Relaxed structures from a DFT study of Re on Zn's site in Zn2SnO4 (P4122)

They can include metastable forms and reference structures, such as a clean host or a free molecule. Learned potentials proposed many of the starting structures, and made any amorphous part.

A periodic cell (O64ReSn16Zn31, charge +5), relaxed in HSE06:
112
Lattice="6.133 6.133 -8.6148 6.133 -6.133 -8.6148 -6.133 6.133 -8.6148" pbc="T T T"
O 5.969 4.644 -23.653
Zn 4.572 6.095 -23.49
O 4.534 3.2 -21.616
Sn 3.048 4.664 -21.494
Zn 6.116 4.744 -21.5
O 4.534 6.059 -21.521
O 7.707 3.202 -21.434
Sn 7.533 3.092 -19.383
O 2.941 4.529 -19.428
O 6.199 4.583 -19.438
O 6.193 1.571 -19.292
O 2.915 7.724 -19.278
O 2.799 1.533 -19.233
O 9.061 1.597 -19.235
Zn 4.617 4.657 -18.294
O 7.744 0.055 -17.26
O 10.903 0.161 -17.311
O 1.404 2.787 -17.3
O 7.71 2.984 -17.307
O 1.564 6.206 -17.291
O 1.576 9.066 -17.315
O 4.508 0.055 -17.191
Zn 6.126 1.329 -17.226
Sn 3.181 1.515 -17.238
Sn 9.072 1.515 -17.212
O 4.56 6.226 -17.158
Sn 3.068 7.575 -17.219
O 1.351 0.163 -17.141
O 4.545 2.984 -17.145
Zn 1.559 4.715 -16.061
Zn 1.517 10.408 -15.921
O -0.007 1.593 -15.406
O 9.456 1.533 -15.218
O 3.193 1.597 -15.215
O 6.061 1.571 -15.159
O 3.187 7.73 -15.157
Zn 4.746 -0.011 -15.062
Sn -1.478 3.144 -15.067
Sn 4.721 3.092 -15.069
Zn -1.379 6.184 -15.068
Zn 4.75 6.155 -15.081
O -0.07 7.755 -15.124
Sn -1.476 9.206 -15.071
O 3.182 -1.587 -14.964
O 6.042 -1.564 -15.014
O 9.311 -1.565 -14.955
O 3.199 4.536 -14.986
O -0.081 4.552 -15.027
O 6.055 4.583 -15.014
Zn 1.546 7.678 -13.991
Zn 7.598 1.537 -13.927
Zn 1.794 1.552 -13.836
O -1.579 3.163 -13.051
O 4.544 -2.93 -13.002
O 4.544 -0.068 -12.977
O 4.547 3.202 -13.018
Zn 6.138 4.744 -12.951
O -1.579 6.043 -12.99
O 4.562 6.05 -12.957
Sn 3.063 -1.446 -12.904
Zn 6.119 -1.381 -12.94
O 1.559 -0.083 -12.879
Sn 3.057 4.687 -12.932
Zn 0.003 4.753 -12.896
O 1.578 6.065 -12.859
O 7.7 -2.969 -12.785
O 7.7 -0.09 -12.846
O 1.576 3.203 -12.835
O 7.721 3.201 -12.835
Zn 4.326 7.686 -12.001
Zn -1.478 7.67 -11.908
Zn 4.575 1.546 -11.845
Zn -1.558 1.562 -11.784
O 2.923 -1.596 -10.851
O 2.94 4.546 -10.872
O -3.19 4.567 -10.882
Sn 7.6 -2.989 -10.769
O 6.202 -1.581 -10.809
Zn 1.371 0.022 -10.756
Zn 7.501 0.051 -10.768
Sn 1.433 3.068 -10.756
Sn 7.597 3.073 -10.765
O 0.079 4.569 -10.823
O 6.285 4.644 -10.798
Zn 1.375 6.121 -10.775
O 0.071 1.584 -10.712
O 2.934 1.598 -10.679
O 6.19 1.622 -10.712
O 6.128 -4.54 -10.431
Zn 4.604 4.274 -9.916
Zn 4.563 -1.415 -9.777
Zn -1.536 4.534 -9.699
O 1.561 0.093 -8.679
O 1.589 2.938 -8.704
Re 6.126 -4.838 -8.612
Zn -0.006 1.412 -8.611
Sn 3.054 1.442 -8.617
Zn 6.127 1.391 -8.611
O 4.719 -3.347 -8.537
O 4.557 0.073 -8.545
O -1.601 2.938 -8.517
O 4.546 2.933 -8.521
Zn 1.504 -1.476 -7.542
Zn 1.524 4.534 -7.522
O 3.207 1.591 -6.558
O -0.082 1.585 -6.51
Sn -1.445 3.068 -6.466
O 3.181 -1.604 -6.41
Zn 1.547 1.562 -5.438
Sn 3.074 -1.469 -4.344
O 1.588 -0.074 -4.316
Zn 1.551 -0.038 -2.346

A periodic cell (O64ReSn16Zn31, charge +4, net moment 1 μB), relaxed in HSE06 with forces of up to 0.21 eV/Å left:
112
Lattice="6.133 6.133 -8.6148 6.133 -6.133 -8.6148 -6.133 6.133 -8.6148" pbc="T T T"
O 5.981 4.637 -23.662
Zn 4.588 6.091 -23.555
O 4.534 3.201 -21.632
O 4.547 6.066 -21.56
Sn 3.059 4.68 -21.517
Zn 6.121 4.74 -21.518
O 7.705 3.203 -21.444
O 2.959 4.54 -19.451
Sn 7.542 3.081 -19.388
O 6.203 4.574 -19.441
O 2.829 1.532 -19.263
O 6.186 1.572 -19.311
O 9.043 1.583 -19.274
O 2.918 7.724 -19.286
Zn 4.618 4.628 -18.29
O 7.724 0.042 -17.276
O 10.84 0.165 -17.323
O 1.477 2.805 -17.307
O 7.724 2.949 -17.318
O 1.566 6.202 -17.293
O 1.581 9.073 -17.321
O 4.533 0.041 -17.189
Zn 6.128 1.345 -17.233
Sn 3.154 1.458 -17.23
Sn 9.105 1.459 -17.235
O 4.559 6.218 -17.168
Sn 3.065 7.572 -17.225
O 1.415 0.168 -17.143
O 4.534 2.95 -17.147
Zn 1.554 4.677 -16.088
Zn 1.524 10.544 -16.024
O 0.002 1.623 -15.41
O 9.427 1.531 -15.202
O 3.214 1.582 -15.192
O 6.07 1.572 -15.154
O 3.193 7.723 -15.164
Zn 4.763 -0.009 -15.057
Sn -1.511 3.135 -15.078
Sn 4.714 3.081 -15.077
Zn 4.749 6.146 -15.088
Zn -1.383 6.175 -15.076
O -0.072 7.739 -15.135
Sn -1.462 9.203 -15.084
O 3.184 -1.585 -14.977
O 6.047 -1.574 -15.012
O 9.314 -1.572 -14.976
O -0.097 4.538 -15.047
O 3.195 4.531 -14.99
O 6.053 4.574 -15.025
Zn 7.635 1.54 -13.954
Zn 1.546 7.684 -14.005
Zn 1.776 1.554 -13.86
O -1.589 3.173 -13.054
O 4.544 -2.932 -13.01
O 4.55 -0.077 -12.97
O 4.551 3.203 -13.022
O -1.58 6.044 -12.994
O 4.565 6.053 -12.964
Sn 3.06 -1.446 -12.915
Zn 6.123 -1.387 -12.932
O 1.559 -0.081 -12.886
O 7.704 -0.089 -12.856
Zn 0 4.745 -12.919
Sn 3.065 4.687 -12.935
Zn 6.135 4.74 -12.947
O 1.574 6.056 -12.881
O 7.712 -2.96 -12.798
O 1.58 3.201 -12.84
O 7.723 3.202 -12.834
Zn 4.351 7.687 -11.988
Zn -1.512 7.673 -11.897
Zn -1.557 1.557 -11.802
Zn 4.579 1.551 -11.846
O 2.928 -1.602 -10.86
O 2.939 4.548 -10.874
O -3.191 4.562 -10.874
Sn 7.634 -2.996 -10.776
O 6.22 -1.594 -10.804
Zn 1.375 0.013 -10.763
Zn 7.506 0.042 -10.775
Sn 1.44 3.065 -10.763
Sn 7.587 3.07 -10.767
O 0.077 4.559 -10.839
O 6.275 4.637 -10.803
Zn 1.361 6.124 -10.794
O 0.072 1.581 -10.723
O 2.931 1.59 -10.687
O 6.196 1.606 -10.716
O 6.121 -4.509 -10.442
Zn 4.569 -1.455 -9.763
Zn 4.6 4.41 -9.827
Zn -1.529 4.533 -9.702
O 1.564 0.085 -8.682
O 1.586 2.93 -8.712
Re 6.125 -4.77 -8.617
O 4.558 0.07 -8.558
Zn -0.005 1.402 -8.618
Sn 3.058 1.439 -8.627
Zn 6.128 1.392 -8.618
O 4.645 -3.324 -8.546
O -1.596 2.93 -8.524
O 4.543 2.939 -8.53
Zn 1.505 -1.505 -7.561
Zn 1.519 4.534 -7.534
O 3.206 1.59 -6.565
O -0.082 1.581 -6.514
Sn -1.449 3.065 -6.472
O 3.165 -1.593 -6.399
Zn 1.547 1.557 -5.434
Sn 3.064 -1.453 -4.332
O 1.576 -0.066 -4.291
Zn 1.535 -0.042 -2.296

A periodic cell (O64ReSn16Zn31, charge +3, net moment 2 μB), relaxed in HSE06 with forces of up to 0.21 eV/Å left:
112
Lattice="6.133 6.133 -8.6148 6.133 -6.133 -8.6148 -6.133 6.133 -8.6148" pbc="T T T"
O 6.014 4.604 -23.648
Zn 4.639 6.101 -23.618
O 4.538 3.203 -21.63
O 4.557 6.072 -21.586
Sn 3.068 4.693 -21.535
Zn 6.13 4.743 -21.525
O 7.715 3.205 -21.44
Zn 4.577 7.682 -20.423
O 2.956 4.539 -19.466
Sn 7.562 3.075 -19.384
O 6.213 4.569 -19.438
O 2.857 1.54 -19.271
O 6.195 1.575 -19.31
O 9.055 1.58 -19.273
O 2.919 7.723 -19.285
Zn 4.615 4.619 -18.299
O 7.716 0.04 -17.276
O 1.505 2.844 -17.31
O 7.747 2.937 -17.318
O 1.569 6.202 -17.288
O 1.584 9.072 -17.323
O 4.543 0.045 -17.189
O 10.798 0.134 -17.235
O 1.435 0.161 -17.182
Re 0.024 1.42 -17.238
Zn 6.14 1.358 -17.228
Sn 9.14 1.426 -17.232
Sn 3.15 1.455 -17.235
O 4.56 6.214 -17.172
Sn 3.068 7.572 -17.225
O 4.54 2.949 -17.145
Zn 1.55 4.662 -16.091
Zn 1.533 10.584 -16.058
O -0.028 1.617 -15.309
O 3.206 1.585 -15.195
O 9.386 1.558 -15.19
O 3.197 7.72 -15.165
Zn 4.761 -0.006 -15.06
O 6.064 1.574 -15.149
Sn 4.706 3.079 -15.073
Zn 4.749 6.144 -15.081
Zn -1.383 6.16 -15.073
O -0.069 7.724 -15.131
Sn -1.451 9.198 -15.08
O 3.191 -1.583 -14.983
O 9.328 -1.574 -14.985
Sn -1.498 3.105 -15.046
O -0.099 4.539 -15.036
O 3.195 4.537 -14.985
O 6.056 4.57 -15.026
Zn 7.654 1.551 -13.973
Zn 1.553 7.687 -13.998
Zn 1.665 1.561 -13.937
O 4.548 -2.931 -13.009
O 4.555 -0.073 -12.972
O -1.592 3.183 -13.023
O 4.552 3.206 -13.019
O -1.578 6.051 -12.982
O 4.566 6.059 -12.962
Sn 3.063 -1.44 -12.921
Zn 6.127 -1.38 -12.935
O 1.565 -0.071 -12.89
O 7.708 -0.08 -12.866
Zn 0.003 4.749 -12.915
Sn 3.067 4.691 -12.925
Zn 6.132 4.743 -12.938
O 1.574 6.057 -12.877
O 7.72 -2.95 -12.821
O 1.581 3.201 -12.84
O 7.721 3.209 -12.83
Zn -1.521 7.681 -11.878
Zn 4.449 7.69 -11.92
Zn 4.576 1.555 -11.848
O 2.938 -1.597 -10.861
O 2.939 4.549 -10.865
O -3.201 4.567 -10.861
Sn 7.626 -3.014 -10.799
O 6.226 -1.583 -10.814
Zn 1.383 0.011 -10.769
Zn 7.513 0.034 -10.777
Sn 1.444 3.063 -10.768
Sn 7.578 3.071 -10.767
O 0.078 4.557 -10.832
O 6.255 4.623 -10.802
Zn 1.367 6.125 -10.787
O 0.075 1.577 -10.72
O 2.932 1.586 -10.683
O 6.199 1.597 -10.717
O 6.12 -4.495 -10.523
Zn 4.582 -1.473 -9.753
Zn 4.593 4.489 -9.763
Zn -1.531 4.538 -9.7
O 1.572 0.079 -8.676
O 1.588 2.926 -8.713
O 4.561 0.068 -8.561
Zn 0 1.393 -8.617
Sn 3.064 1.439 -8.624
Zn 6.131 1.39 -8.617
O 4.668 -3.309 -8.541
O -1.591 2.928 -8.521
O 4.547 2.939 -8.526
Zn 1.522 -1.523 -7.555
Zn 1.529 4.537 -7.534
O 3.21 1.585 -6.563
O -0.078 1.578 -6.514
Sn -1.447 3.063 -6.465
O 3.179 -1.595 -6.386
O -0.083 4.559 -6.403
Zn 1.553 1.555 -5.43
Sn 3.064 -1.444 -4.319
O 1.573 -0.06 -4.274
Zn 1.495 -0.03 -2.258

A periodic cell (O64ReSn16Zn31, charge +2, net moment 3 μB), relaxed in HSE06:
112
Lattice="6.133 6.133 -8.6148 6.133 -6.133 -8.6148 -6.133 6.133 -8.6148" pbc="T T T"
O 6.036 4.589 -23.652
Zn 4.688 6.116 -23.628
O 4.545 3.208 -21.635
O 4.56 6.07 -21.579
Zn 6.135 4.743 -21.53
O 7.718 3.203 -21.442
Zn 4.576 7.682 -20.424
O 2.943 4.539 -19.475
Sn 7.571 3.072 -19.386
O 6.213 4.564 -19.436
O 2.911 1.572 -19.285
O 6.206 1.574 -19.318
O 9.066 1.587 -19.269
O 2.92 7.721 -19.284
Zn 4.601 4.605 -18.305
O 7.706 0.047 -17.276
O 1.506 2.867 -17.316
O 7.73 2.942 -17.317
O 1.57 6.203 -17.285
O 1.585 9.075 -17.321
O 4.557 0.047 -17.187
O 1.505 0.144 -17.241
O 10.76 0.145 -17.222
Sn 3.13 1.437 -17.243
Zn 6.132 1.368 -17.231
Sn 9.133 1.436 -17.22
O 4.556 6.21 -17.177
Sn 3.065 7.576 -17.226
O 4.533 2.942 -17.145
Zn 1.548 4.641 -16.108
Zn 1.546 10.662 -16.111
O -0.066 1.573 -15.204
O 3.198 1.586 -15.193
O 9.353 1.572 -15.177
O 3.199 7.719 -15.168
Zn 4.754 -0.006 -15.065
O 6.058 1.574 -15.144
Sn 4.692 3.072 -15.076
Zn -1.385 6.149 -15.074
Zn 4.745 6.139 -15.079
O -0.071 7.714 -15.131
Sn -1.441 9.201 -15.082
O 3.197 -1.582 -14.985
O 9.341 -1.567 -14.991
Sn -1.486 3.089 -15.029
O -0.093 4.54 -15.029
O 3.193 4.54 -14.986
O 6.051 4.564 -15.026
Zn 1.612 1.552 -13.965
Zn 7.659 1.555 -13.979
Zn 1.555 7.688 -14
O 4.549 -2.934 -13.011
O 4.557 -0.074 -12.972
O -1.595 3.192 -13.002
O 4.546 3.202 -13.02
O -1.576 6.056 -12.979
O 4.561 6.058 -12.967
Sn 3.065 -1.443 -12.923
Zn 6.129 -1.379 -12.934
Sn 9.204 -1.436 -12.928
O 1.57 -0.075 -12.881
O 7.707 -0.077 -12.869
Sn 3.065 4.69 -12.924
Zn 6.129 4.743 -12.932
Zn 0.002 4.754 -12.914
O 1.574 6.059 -12.876
O 7.725 -2.941 -12.845
O 1.581 3.199 -12.836
O 7.718 3.208 -12.827
Zn -1.528 7.688 -11.869
Zn 4.519 7.685 -11.882
Zn 4.576 1.555 -11.847
O 2.938 -1.592 -10.862
O -3.21 4.566 -10.856
O 2.933 4.551 -10.863
Sn 7.617 -3.045 -10.818
O 6.224 -1.593 -10.819
Zn 1.385 0.006 -10.768
Zn 7.516 0.016 -10.773
Sn 1.443 3.063 -10.769
Sn 7.572 3.068 -10.765
O 0.077 4.557 -10.827
O 6.227 4.589 -10.811
Zn 1.376 6.127 -10.783
O 0.076 1.573 -10.717
O 2.932 1.586 -10.68
O 6.202 1.581 -10.716
O 6.197 -4.561 -10.644
Zn 4.583 -1.493 -9.739
Zn -1.539 4.546 -9.701
Zn 4.585 4.529 -9.736
O 1.575 0.077 -8.67
O 1.588 2.928 -8.711
Re 6.133 -4.664 -8.617
O 4.561 0.07 -8.563
Zn -0.001 1.387 -8.616
Sn 3.066 1.442 -8.622
Zn 6.132 1.39 -8.616
O 4.625 -3.266 -8.531
O -1.589 2.928 -8.521
O 4.546 2.942 -8.526
Zn 1.529 -1.528 -7.542
Zn 1.537 4.546 -7.532
O 3.211 1.588 -6.563
O -0.078 1.574 -6.516
Sn -1.445 3.063 -6.464
O 3.187 -1.594 -6.372
O -0.079 4.557 -6.405
Zn 1.555 1.549 -5.423
Sn 3.06 -1.436 -4.305
O 1.571 -0.063 -4.269
Zn 1.443 -0.017 -2.219

A periodic cell (O64ReSn16Zn31, charge +1, net moment 2 μB), relaxed in HSE06 with forces of up to 0.18 eV/Å left:
112
Lattice="6.133 6.133 -8.6148 6.133 -6.133 -8.6148 -6.133 6.133 -8.6148" pbc="T T T"
O 6.039 4.588 -23.653
Zn 4.69 6.116 -23.635
O 4.546 3.21 -21.638
O 4.562 6.072 -21.581
Zn 6.135 4.746 -21.535
O 7.715 3.206 -21.448
Zn 4.576 7.683 -20.426
O 2.944 4.541 -19.475
Sn 7.566 3.072 -19.391
O 6.21 4.568 -19.441
O 2.915 1.571 -19.293
O 6.2 1.573 -19.323
O 9.059 1.584 -19.274
O 2.92 7.72 -19.285
Zn 4.602 4.603 -18.306
O 7.698 0.043 -17.28
O 1.51 2.865 -17.316
O 7.721 2.942 -17.318
O 1.57 6.198 -17.284
O 1.585 9.074 -17.319
O 4.567 0.042 -17.183
O 1.505 0.145 -17.246
O 10.758 0.142 -17.216
Sn 3.139 1.434 -17.244
Zn 6.132 1.373 -17.231
Sn 9.128 1.434 -17.218
O 4.558 6.209 -17.176
Sn 3.065 7.573 -17.226
O 4.544 2.942 -17.145
Zn 1.549 4.629 -16.112
Zn 1.546 10.671 -16.117
O -0.064 1.569 -15.2
O 3.205 1.584 -15.188
O 9.348 1.57 -15.168
O 3.2 7.717 -15.167
Zn 4.758 -0.003 -15.063
O 6.063 1.573 -15.139
Sn 4.698 3.072 -15.072
Zn -1.385 6.146 -15.076
Zn 4.746 6.139 -15.078
O -0.07 7.711 -15.135
Sn -1.44 9.201 -15.084
O 3.197 -1.581 -14.986
O 9.339 -1.566 -14.995
Sn -1.485 3.086 -15.027
O -0.09 4.54 -15.028
O 3.195 4.541 -14.986
O 6.054 4.568 -15.021
Zn 1.614 1.553 -13.97
Zn 7.665 1.556 -13.978
Zn 1.554 7.689 -14.001
O 4.548 -2.934 -13.01
O 4.559 -0.073 -12.97
O -1.593 3.196 -12.998
O 4.549 3.205 -13.015
O -1.575 6.057 -12.983
O 4.561 6.061 -12.967
O 7.723 -2.937 -12.851
Sn 3.065 -1.44 -12.924
Zn 6.129 -1.38 -12.932
Sn 9.204 -1.432 -12.93
O 1.57 -0.072 -12.88
O 7.706 -0.076 -12.864
Sn 3.066 4.693 -12.923
Zn 6.129 4.746 -12.927
Zn 0.002 4.753 -12.915
O 1.572 6.06 -12.877
O 1.583 3.2 -12.837
O 7.718 3.21 -12.825
Zn -1.535 7.689 -11.869
Zn 4.518 7.686 -11.877
Zn 4.577 1.556 -11.846
O 2.935 -1.592 -10.862
O -3.209 4.567 -10.852
O 2.933 4.552 -10.861
Sn 7.616 -3.046 -10.822
O 6.221 -1.593 -10.819
Zn 1.384 0.006 -10.769
Zn 7.516 0.012 -10.772
Sn 1.442 3.064 -10.769
Sn 7.571 3.068 -10.763
O 0.075 4.557 -10.83
O 6.225 4.588 -10.809
Zn 1.372 6.13 -10.785
O 0.074 1.573 -10.716
O 2.931 1.584 -10.681
O 6.202 1.578 -10.713
O 6.196 -4.564 -10.647
Zn 4.582 -1.503 -9.736
Zn -1.538 4.546 -9.7
Zn 4.584 4.536 -9.731
O 1.572 0.076 -8.671
O 1.586 2.926 -8.711
Re 6.128 -4.664 -8.616
O 4.56 0.066 -8.563
Zn -0.001 1.388 -8.616
Sn 3.066 1.44 -8.623
Zn 6.132 1.385 -8.616
O 4.62 -3.266 -8.532
O -1.588 2.925 -8.521
O 4.546 2.941 -8.528
Zn 1.529 -1.53 -7.542
Zn 1.536 4.546 -7.533
O 3.211 1.587 -6.563
O -0.077 1.573 -6.517
Sn -1.444 3.064 -6.463
O 3.187 -1.592 -6.372
O -0.077 4.558 -6.402
Zn 1.555 1.55 -5.421
Sn 3.059 -1.432 -4.302
O 1.568 -0.06 -4.267
Zn 1.441 -0.017 -2.213

A periodic cell (O64ReSn16Zn31, charge +5), relaxed in DD-RSH-CAM with forces of up to 0.12 eV/Å left:
112
Lattice="6.133 6.133 -8.6148 6.133 -6.133 -8.6148 -6.133 6.133 -8.6148" pbc="T T T"
O 5.954 4.627 -23.645
Zn 4.55 6.086 -23.491
O 4.522 3.198 -21.626
Sn 3.049 4.656 -21.491
Zn 6.115 4.739 -21.5
O 4.527 6.042 -21.526
O 7.715 3.199 -21.425
Sn 7.539 3.096 -19.386
O 2.942 4.525 -19.437
O 6.213 4.579 -19.439
O 6.21 1.579 -19.298
O 2.918 7.731 -19.269
O 2.79 1.542 -19.215
O 9.053 1.605 -19.228
Zn 4.622 4.664 -18.294
O 7.752 0.082 -17.259
O 10.907 0.189 -17.3
O 1.414 2.786 -17.301
O 7.712 2.991 -17.323
O 1.571 6.224 -17.286
O 1.583 9.061 -17.326
O 4.501 0.082 -17.192
O 1.347 0.191 -17.152
Zn 6.126 1.348 -17.226
Sn 3.182 1.539 -17.235
Sn 9.07 1.539 -17.216
O 4.556 6.244 -17.159
Sn 3.069 7.583 -17.22
O 4.542 2.99 -17.129
Zn 1.552 4.722 -16.057
Zn 1.509 10.38 -15.905
O -0.019 1.614 -15.436
O 9.465 1.542 -15.237
O 3.202 1.605 -15.222
O 6.044 1.579 -15.154
O 3.184 7.741 -15.169
Zn 4.736 -0.011 -15.063
Sn 4.715 3.096 -15.065
Sn -1.489 3.15 -15.08
Zn -1.394 6.182 -15.071
Zn 4.739 6.154 -15.083
O -0.087 7.76 -15.123
Sn -1.488 9.201 -15.069
O 3.179 -1.6 -14.953
O 6.024 -1.57 -15.015
O -0.099 4.549 -15.03
O 3.198 4.529 -14.974
O 6.041 4.58 -15.012
O 9.309 -1.578 -14.944
Zn 1.536 7.667 -13.992
Zn 7.585 1.529 -13.918
Zn 1.826 1.547 -13.817
O -1.585 3.165 -13.071
O 4.532 -2.933 -13.015
O 4.536 -0.087 -12.976
O 4.539 3.199 -13.026
Zn 6.139 4.739 -12.951
O -1.583 6.023 -12.991
O 4.55 6.035 -12.961
Sn 3.062 -1.457 -12.904
Zn 6.118 -1.395 -12.937
O 1.571 -0.098 -12.875
Zn 0.003 4.739 -12.899
Sn 3.059 4.676 -12.933
O 1.585 6.046 -12.86
O 7.707 -2.968 -12.765
O 7.705 -0.11 -12.845
O 1.589 3.2 -12.821
O 7.732 3.198 -12.825
Zn 4.293 7.679 -12.021
Zn -1.465 7.662 -11.918
Zn 4.585 1.535 -11.845
Zn -1.55 1.556 -11.79
O 2.923 -1.603 -10.863
O 2.942 4.534 -10.884
O -3.188 4.555 -10.893
Sn 7.611 -2.983 -10.756
O 6.221 -1.584 -10.806
Zn 1.382 0.021 -10.753
Zn 7.515 0.05 -10.766
Sn 1.443 3.067 -10.755
Sn 7.609 3.068 -10.767
O 0.097 4.563 -10.822
O 6.3 4.628 -10.806
Zn 1.385 6.122 -10.774
O 0.088 1.592 -10.714
O 2.937 1.609 -10.668
O 6.208 1.627 -10.714
O 6.141 -4.519 -10.401
Zn 4.612 4.247 -9.932
Zn 4.57 -1.409 -9.781
Zn -1.53 4.545 -9.697
O 1.565 0.111 -8.677
O 1.597 2.94 -8.715
Re 6.126 -4.843 -8.612
O 4.55 0.092 -8.551
Zn -0.006 1.424 -8.611
Sn 3.052 1.45 -8.617
Zn 6.127 1.4 -8.611
O 4.709 -3.348 -8.536
O -1.608 2.94 -8.507
O 4.538 2.928 -8.51
Zn 1.499 -1.469 -7.542
Zn 1.518 4.545 -7.525
O 3.203 1.598 -6.568
O -0.099 1.592 -6.507
Sn -1.455 3.067 -6.467
O 3.179 -1.609 -6.4
Zn 1.539 1.556 -5.432
Sn 3.073 -1.478 -4.346
O 1.594 -0.091 -4.311
Zn 1.572 -0.047 -2.345

A periodic cell (O64ReSn16Zn31, charge +4, net moment 1 μB), relaxed in DD-RSH-CAM with forces of up to 0.16 eV/Å left:
112
Lattice="6.133 6.133 -8.6148 6.133 -6.133 -8.6148 -6.133 6.133 -8.6148" pbc="T T T"
O 5.968 4.62 -23.657
Zn 4.575 6.082 -23.56
O 4.526 3.201 -21.639
O 4.539 6.05 -21.565
Sn 3.058 4.668 -21.518
Zn 6.121 4.734 -21.518
O 7.713 3.201 -21.434
O 2.961 4.536 -19.459
Sn 7.548 3.082 -19.391
O 6.219 4.57 -19.44
O 6.204 1.577 -19.314
O 9.035 1.589 -19.266
O 2.92 7.731 -19.275
O 2.822 1.542 -19.245
Zn 4.624 4.635 -18.291
O 7.734 0.064 -17.274
O 10.84 0.18 -17.315
O 1.484 2.806 -17.31
O 7.731 2.95 -17.33
O 1.573 6.221 -17.286
O 1.588 9.071 -17.331
O 4.523 0.063 -17.192
O 1.415 0.183 -17.151
Zn 6.128 1.359 -17.233
Sn 3.149 1.472 -17.224
Sn 9.111 1.472 -17.241
O 4.553 6.235 -17.17
Sn 3.067 7.584 -17.226
O 4.526 2.951 -17.136
Zn 1.549 4.69 -16.078
Zn 1.517 10.536 -16.017
O -0.012 1.643 -15.429
O 9.434 1.541 -15.22
O 3.221 1.588 -15.199
O 6.053 1.577 -15.152
O 3.192 7.731 -15.176
Zn 4.752 -0.011 -15.057
Sn -1.522 3.141 -15.083
Sn 4.708 3.082 -15.075
Zn 4.739 6.147 -15.09
Zn -1.398 6.176 -15.079
O -0.092 7.743 -15.133
Sn -1.474 9.201 -15.082
O 3.183 -1.596 -14.966
O 9.313 -1.579 -14.964
O -0.117 4.537 -15.049
O 3.197 4.523 -14.979
O 6.038 4.569 -15.026
Zn 7.627 1.534 -13.953
Zn 1.537 7.677 -14.008
Zn 1.805 1.546 -13.841
O -1.594 3.172 -13.071
O 4.532 -2.935 -13.023
O 4.544 -0.094 -12.967
O 4.543 3.201 -13.032
O -1.586 6.027 -12.995
O 4.553 6.036 -12.969
Sn 3.061 -1.458 -12.917
Zn 6.124 -1.401 -12.933
O 1.571 -0.097 -12.881
O 7.71 -0.106 -12.856
Zn 0 4.732 -12.918
Sn 3.063 4.675 -12.933
Zn 6.136 4.734 -12.947
O 1.579 6.039 -12.884
O 7.717 -2.961 -12.781
O 1.592 3.198 -12.827
O 7.73 3.201 -12.826
Zn 4.321 7.679 -12.007
Zn -1.505 7.666 -11.898
Zn 4.587 1.544 -11.843
Zn -1.55 1.551 -11.805
O 2.926 -1.609 -10.872
O 2.94 4.537 -10.885
O -3.19 4.554 -10.886
Sn 7.645 -2.992 -10.77
O 6.24 -1.596 -10.802
Zn 1.385 0.014 -10.76
Zn 7.522 0.043 -10.772
Sn 1.448 3.066 -10.762
Sn 7.598 3.068 -10.769
O 0.093 4.553 -10.837
O 6.288 4.62 -10.809
Zn 1.372 6.122 -10.794
O 0.089 1.588 -10.724
O 2.932 1.599 -10.676
O 6.215 1.61 -10.718
O 6.135 -4.49 -10.422
Zn 4.574 -1.443 -9.773
Zn 4.606 4.402 -9.834
Zn -1.524 4.541 -9.702
O 1.57 0.102 -8.681
O 1.592 2.932 -8.721
Re 6.125 -4.761 -8.618
O 4.55 0.088 -8.565
Zn -0.005 1.413 -8.618
Zn 6.128 1.403 -8.618
Sn 3.057 1.451 -8.625
O 4.639 -3.324 -8.541
O -1.601 2.932 -8.514
O 4.536 2.938 -8.519
Zn 1.499 -1.498 -7.56
Zn 1.515 4.542 -7.533
O 3.203 1.598 -6.576
O -0.098 1.587 -6.512
Sn -1.457 3.066 -6.473
O 3.163 -1.597 -6.391
O -0.103 4.554 -6.4
Zn 1.541 1.55 -5.431
Sn 3.065 -1.465 -4.332
O 1.585 -0.083 -4.286
Zn 1.548 -0.051 -2.29
